DFT results

* Al4AsPSb2 [Pm]: PBE volume 25.9 Å³ per atom